First-principles data

Crystal  System  Theory  Remark  Migration volume (positive if pressure raises the barrier) [Å³]  Slope of the migration barrier with tensile biaxial strain in the (001) plane [meV/%]  Slope of the migration barrier with tensile strain under uniaxial stress along [100] (minimum over orientations) [meV/%]  Slope of the migration barrier with tensile strain under uniaxial stress along [100] (maximum over orientations) [meV/%]
sapphire (alumina)  diffusion of interstitial Zr, path: the lowest for long-range travel along one line, charge +2  DFT (r2SCAN)  a rival form or path lies close; not checked against measurements  1.8  -61  -69  5